LDA predicts that Ga4N3Sb (P3m1) (at 1 GPa) has a density of states within about 0.2 eV of the Fermi energy of 0.139 states/eV per atom. PBEsol predicts that HfTa (P4/mmm) has a density of states within about 0.2 eV of the Fermi energy of 1.405 states/eV per atom. PBE gives A15 V3Ga (Pm-3n) a density of states within about 0.2 eV of the Fermi energy of 1.821 states/eV per atom. LDA gives intermetallic Pt3NiAl4 (R3, rhombohedral) (remark: doubtful) a density of states within about 0.2 eV of the Fermi energy of 0.192 states/eV per atom. AM05 gives ordered Si0.5Ge0.3Sn0.2 (R3m, rhombohedral) a density of states within about 0.2 eV of the Fermi energy of 0.077 states/eV per atom. r2SCAN+SOC gives scandium niobium selenide (ScNbSe4) (P-6m2, hexagonal) a density of states within about 0.2 eV of the Fermi energy of 0.991 states/eV per atom. PBE gives Co3RhAl4 (Im-3m) (-2.25% biaxial strain in the (110) plane, other dimensions held) a density of states within about 0.2 eV of the Fermi energy of 0.378 states/eV per atom and a direction-averaged in-plane stress σip (positive for tension) of -11.38 GPa. WC predicts that tin silicide (SnSi2) (Imma, orthorhombic) has a density of states within about 0.2 eV of the Fermi energy of 0.134 states/eV per atom. LDA gives intermetallic RuNi3 (Pmmn, orthorhombic) (+2.25% shear strain between [001] and [100]) a density of states within about 0.2 eV of the Fermi energy of 1.750 states/eV per atom, a strain energy of 1.292 meV/atom and a τ_shear of 1.657 GPa. PBEsol gives tantalum hafnium tungsten carbide (TaHfWC3) (Imm2, orthorhombic) a density of states within about 0.2 eV of the Fermi energy of 0.342 states/eV per atom. PBE+U gives indium copper oxide (InCuO) (Cmme, orthorhombic) (remark: doubtful) a density of states within about 0.2 eV of the Fermi energy of 0.053 states/eV per atom. LDA predicts that copper indium tin oxide (CuIn2SnO6) (P-6m2, hexagonal) (at 5 GPa) has a density of states within about 0.2 eV of the Fermi energy of 0.250 states/eV per atom, a near-EF spin polarization of 57.27 % and a highest spin magnetic moment among all atomic sites of 0.556 μB.